Simulation summary

We ran r2SCAN meta-GGA on the (001) surface of MnFe2Sn3 in Cmmm and found that its WF is 4.66 eV.
We ran r2SCAN+U on monoclinic O6 Sn1 V2 in C2/m, No. 12 and found that its theoretical density is 5.57 g/cm^3 and its energy relative to the most stable decomposition products is 44 meV atom⁻¹.
When Ni2Te3O8 in C2/c is calculated with r2SCAN+U, the bulk modulus B_0 is 57 GPa.
We ran r2SCAN meta-GGA on orthorhombic Hf2 O7 Y2 in Ama2, No. 40 (spin-restricted) and found that its calculated electronic band gap is 4.51 eV.